Simulation summary

- AlH(CH3)I* dissociating to AlHI* + CH3* on Al/Cu-terminated θ-CuAl2 (101): optB88-vdW//rev-vdW-DF2 (remark: this method puts whole depositions too far uphill) reaction energy (each species adsorbed separately) 0.25 eV
- conversion of adsorbed AlH3Cl and adsorbed RuCl3 into adsorbed RuHCl3 and adsorbed AlH2Cl on Al/Ru-terminated RuAl(110): optB88-vdW//rev-vdW-DF2 (remark: this method puts whole depositions too far uphill) reaction energy (each species adsorbed separately) -1.27 eV
- amorphous Nb2O5, reaction Nb-O + NH3 → Nb-NH2 + H-O of one molecule with one Nb-O bond, at one 3.39 Å bond picked for a low transition state, with the attacked Nb bonded to 5 O, and the leaving O to 2 Nb at angles of 113° and 134° to the bond: r²SCAN+rVV10 (remark: this method missed its lab check on reaction energies; a learned potential made the glass; other bonds change too; the search is unsure in glasses with a metal; the attacked bond doesn't fully break; counted from a lower form of the glass) reaction energy (from the free gas and the empty glass, negative if favourable) -0.55 eV
- La2Si2O7 (amorphous), reaction La-O + NH3 → La-NH2 + H-O of one molecule with one La-O bond, for one 2.43 Å La–O linkage taken as typical, its attacked La having 8 bonds to O and its outgoing O having 1 to Si and 2 to La, at 108° and 157° to the linkage: r²SCAN+rVV10 (remark: this method missed its lab check on reaction energies; a learned potential made the glass; other bonds change too; the search is unsure in glasses with a metal; includes a lasting rearrangement of the glass) reaction energy (from the free gas and the empty glass, negative if favourable) 0.94 eV
- hydrogen transfer from adsorbed CHCHC to the Si-terminated HfSi(210) surface (b < c < a setting) to form adsorbed CCHC: rev-vdW-DF2 (remark: not checked against measurements) reaction energy (each species adsorbed separately) 0.61 eV
- beta-Si3N4 (0001) surface, 6.0 NH2/nm² + 6.0 NH/nm², reaction N-SiHCl2* + NH2 → N-SiHCl(NH2)* + Cl (ligand's substitution by a radical; following N-H* + SiHCl3 → N-SiHCl2* + HCl; the grafted Si is bonded to one NH of the surface), 1.50 nm² supercell: HSE06-D3(BJ)//r²SCAN+rVV10 (remark: not checked against measurements) reaction energy (from the separated reactants to the separated products) 0.16 eV
- reaction Zr(N(CH3)2)2(Cp)* → Zr(N(CH3)2)2* + (Cp)* on Al-terminated D023-ZrAl3(110): rev-vdW-DF2 (remark: this method puts whole depositions too far uphill) reaction energy (each species adsorbed separately) 0.88 eV
- reaction RhO(EtCp)* → RhO* + (EtCp)* on Rh(100): optB88-vdW//rev-vdW-DF2 (remark: this method puts whole depositions too far uphill; a bond is so stretched that an adsorbate may be little more than its pieces) reaction energy (each species adsorbed separately) -0.27 eV
- hydroxylated α-Al2O3(0001) with 15.3 bridging OH per nm², reaction O-H* + O-AlH2(NEtMe2)* → (O)2AlH(NEtMe2)* + H2 (later ligand exchange; following O-H* + AlH3(NEtMe2) → O-AlH2(NEtMe2)* + H2; the grafted Al is bonded to one O and one OH of the surface), cell area 1.37 nm²: RPBE//r²SCAN+rVV10 (remark: not checked against measurements; the product probably has a lower form) reaction energy (to the separated products) -0.54 eV, reaction energy (to the adsorbed products, before desorption) -0.52 eV, desorption energy of the gaseous product -0.02 eV
- reaction Mo(CH3C(CH2)(CH3)N)((CH3)3CN)* → Mo((CH3)3CN)* + CH3C(CH2)(CH3)N* on Si-terminated Mo5Si3(110): optB88-vdW//rev-vdW-DF2 (remark: this method puts whole depositions too far uphill) reaction energy (each species adsorbed separately) 0.46 eV
- RhCl(CO)* → RhCl* + CO* reaction on Si-precovered (15.2 Si/nm²), Si-terminated RhSi(011) of MnP type with axes b < a < c, supercell area of 1.58 nm²: optB88-vdW//rev-vdW-DF2 (remark: this method puts whole depositions too far uphill; an adsorbed state may be short-lived; the surface itself rearranges) reaction energy (each species adsorbed separately) 0.28 eV
- reaction SiHCl3* → SiHCl2* + Cl* on Co/Si-terminated CoSi(100) precovered with 8.5 Cl per nm², supercell area of 1.17 nm²: optB88-vdW//rev-vdW-DF2 (remark: not checked against measurements; the surface itself rearranges; the layer rearranges into a higher form than its reference, and a lower one may exist) reaction energy (each species adsorbed separately) 2.22 eV
- the reaction Ni(PF3)* → Ni* + PF3* on Ni-terminated δ-Ni2Si(100) (axes b < a < c) precovered with 1.9 PF3 per nm², 1.05 nm² cell: r²SCAN+rVV10//rev-vdW-DF2 (remark: this method puts whole depositions too far uphill) reaction energy (each species adsorbed separately) -0.01 eV
- Si2H6* → 2 SiH3* at the Si-terminated tetragonal MoSi2(112) surface covered beforehand by 8.1 Cl per square nanometre, supercell area of 1.24 nm²: RPBE//rev-vdW-DF2 (remark: not checked against measurements; the surface itself rearranges; the layer rearranges into a higher form than its reference, and a lower one may exist; the layer has a lower arrangement that the search missed; may include a further rebuilding of the surface) reaction energy (each species adsorbed separately) 1.50 eV
- reaction Al(CH3CH(CH2)CH3)(acac)* → Al(acac)* + CH3CH(CH2)CH3* on Al-terminated Ni2Al3(10-11), acac: acetylacetonate: rev-vdW-DF2 (remark: this method puts whole depositions too far uphill) reaction energy (each species adsorbed separately) 0.31 eV
- reaction Sc(N(CH3)2)* → Sc(CH3NCH2)* + H* on Sc/Si-terminated ScSi(010) (axes c < a < b): rev-vdW-DF2 (remark: this method puts whole depositions too far uphill) reaction energy (each species adsorbed separately) -0.46 eV